First-principles data

With LDA, we obtain for a rutile TiO2 supercell (16 formula units) containing 1 oxygen vacancy and 2 Al substituting for Ti ((101) film, biaxial strain ε = +1%, minimum-energy configuration among those sampled, P1, ideal rutile coordinate system) (remark: the same calculation in r2SCAN+rVV10 missed its lab check; the rutile cell can't hold a distortion that may lower it; for one orientation of the dopants; the cell is polar, so this may be a frozen ferroelectric's response; r2SCAN+rVV10 missed a lab check of how strain shifts anatase's soft mode; undoped rutile TiO2 comes out much too soft) a soft-mode frequency (E ∥ a) of 35 1/cm, a soft-mode frequency along the b axis of 56 1/cm, a polar soft-mode frequency ω_SM along c of 35 1/cm, a relative contribution of the soft mode to the lattice dielectric constant along a of 0.17, a Δε_soft/ε_ion along b of 0.15 and a fraction of the c-axis ionic permittivity due to the soft mode of 0.93.

Calculations on LaScO3 in its perovskite form (film orientation: (110), biaxial strain: 0%, SG: P-1, axes: pseudocubic, a ≤ b) with GGA-PBEsol (remark: the same calculation in r2SCAN+rVV10 missed its lab check; r2SCAN+rVV10 missed a lab check of how strain shifts anatase's soft mode) yield a soft-mode frequency (E ∥ a) of 132 1/cm, a soft-mode frequency along the b axis of 155 1/cm, a polar soft-mode frequency ω_SM along c of 155 1/cm, a relative contribution of the soft mode to the lattice dielectric constant along a of 0.60, a Δε_soft/ε_ion along b of 0.30 and a fraction of the c-axis ionic permittivity due to the soft mode of 0.28.